Calculated properties

Compound & Symmetry & Method & Result \\
\hline
SrRhSn3 & I4mm & r2SCAN meta-GGA & mean Bader atomic volume of strontium 20.4 Å³; mean Bader atomic volume of rhodium 24.6 Å³; mean Bader atomic volume of tin 27.8 Å³ \\
tetragonal Cu$_4$GaLa$_2$Sn$_3$ & #115 & r2SCAN meta-GGA & mean Bader atomic volume of lanthanum 23.0 Å³; mean Bader atomic volume of copper 16.9 Å³; mean Bader atomic volume of gallium 19.3 Å³; mean Bader atomic volume of tin 24.5 Å³ \\
monoclinic Bi$_5$Pt$_3$Te & #10 & r2SCAN+rVV10 & mean Bader atomic volume of platinum 23.9 Å³; mean Bader atomic volume of bismuth 27.3 Å³; mean Bader atomic volume of tellurium 28.2 Å³ \\
triclinic C$_{15}$H$_{17}$NO$_4$ & #2 & r2SCAN+rVV10 & mean Bader atomic volume of carbon 9.8 Å³; mean Bader atomic volume of hydrogen 5.0 Å³; mean Bader atomic volume of oxygen 15.9 Å³; mean Bader atomic volume of nitrogen 13.1 Å³ \\
orthorhombic BC$_4$Ca$_5$Cl$_3$ & #63 & r2SCAN meta-GGA & mean Bader atomic volume of calcium 13.6 Å³; mean Bader atomic volume of boron 5.7 Å³; mean Bader atomic volume of carbon 21.3 Å³; mean Bader atomic volume of chlorine 30.6 Å³ \\
TiFe4Au & F-43m & r2SCAN meta-GGA & mean Bader atomic volume of titanium 10.4 Å³; mean Bader atomic volume of iron 12.4 Å³; mean Bader atomic volume of gold 20.6 Å³ \\
monoclinic CoNbO$_4$ & #12 & r2SCAN+U & mean Bader atomic volume of cobalt 7.2 Å³; mean Bader atomic volume of niobium 9.7 Å³; mean Bader atomic volume of oxygen 13.2 Å³ \\
Tl2VI4Br2 & C2/m & r2SCAN+U+rVV10 & mean Bader atomic volume of thallium 32.3 Å³; mean Bader atomic volume of vanadium 10.4 Å³; mean Bader atomic volume of iodine 41.0 Å³; mean Bader atomic volume of bromine 32.6 Å³ \\
orthorhombic AgAuN$_2$Sr$_4$ & #38 & r2SCAN meta-GGA & mean Bader atomic volume of strontium 19.9 Å³; mean Bader atomic volume of silver 32.8 Å³; mean Bader atomic volume of gold 35.6 Å³; mean Bader atomic volume of nitrogen 21.3 Å³ \\
hcp Xe & - & r2SCAN+rVV10 & mean Bader atomic volume of xenon 55.5 Å³ \\
tetragonal CuO$_4$Re & #110 & r2SCAN meta-GGA & mean Bader atomic volume of copper 12.5 Å³; mean Bader atomic volume of rhenium 11.9 Å³; mean Bader atomic volume of oxygen 16.1 Å³ \\
CoSeO4·H2O & C2/c & r2SCAN+U & mean Bader atomic volume of cobalt 9.3 Å³; mean Bader atomic volume of hydrogen 1.7 Å³; mean Bader atomic volume of selenium 8.1 Å³; mean Bader atomic volume of oxygen 15.1 Å³ \\
Ni15Al4Sn & P4/mmm & r2SCAN meta-GGA & mean Bader atomic volume of nickel 12.7 Å³; mean Bader atomic volume of aluminum 5.1 Å³; mean Bader atomic volume of tin 14.3 Å³ \\
tetragonal AgPdSb$_2$Sr & #129 & r2SCAN meta-GGA & mean Bader atomic volume of strontium 20.2 Å³; mean Bader atomic volume of palladium 22.9 Å³; mean Bader atomic volume of silver 22.7 Å³; mean Bader atomic volume of antimony 28.7 Å³ \\
Rb$_5$KBr$_6$ & #12 & r2SCAN+rVV10 & mean Bader atomic volume of rubidium 29.5 Å³; mean Bader atomic volume of potassium 22.9 Å³; mean Bader atomic volume of bromine 48.9 Å³ \\
monoclinic ordered GeI$_{0.5}$Br$_{1.5}$ & #12 & r2SCAN+rVV10 & mean Bader atomic volume of germanium 18.5 Å³; mean Bader atomic volume of iodine 42.3 Å³; mean Bader atomic volume of bromine 36.2 Å³ \\